First-principles data

| compound | case | method | remark | harmonic frequency [cm^-1] |
|---|---|---|---|---|
| SiO2(101) (α-cristobalite, 4.9 single silanols/nm²) | band of the bend of OH bonded to Si (mixed with the Si-O stretch of OH bonded to Si; motion of the slab's own bonds; the 3rd highest in wavenumber of 4 such; one mode per cell) at the reacting site after the step O-Ru(C5H5)* + HCOOH → O-Ru(O2CH)* + CpH (earlier: RuCp2 binds at O-H and loses Cp as CpH), 1.6 nm² cell | rev-vdW-DF2 | such values missed their lab check in r2SCAN+rVV10; the product may have lower forms | 900 |